β-Ga2O3 in C2/m, N–vacancy complex (N_{O}–Va_{Ga}), with the Ga site 4-coordinated by O (⟨d⟩ = 1.84 Å) and the O site 3-coordinated by Ga (⟨d⟩ = 1.91 Å), net spin moment 1 μ_B at q = +3, 0 μ_B at q = +2, q = +2 metastable by DFT-r2SCAN (remark: one charge is never the lowest (negative U); the same atoms are lower as another defect; it has rearranged away from the named sites; this method missed its lab check) -> (+3/+2) triple donor level above the valence band 0.43 eV, (+3/+2) triple donor level below the conduction band 2.59 eV